Calculated properties

With r2SCAN+rVV10 with HSE06 band edges, we obtain for an orthorhombic Sb2Se3(100)/orthorhombic AlInN2(100) [wurtzite (11-20)] heterostructure a valence band lineup (Sb2Se3 measured from AlInN2) of 1.48 eV and a conduction band lineup (Sb2Se3 measured from AlInN2) of 0.31 eV. With HSE06, we obtain for a cubic GaAs(110)/cubic Ge(110) heterostructure a valence band lineup (GaAs measured from Ge) of -0.58 eV. When the interface of Ge with GaAs is measured, the valence band offset is 0.53 eV (in size).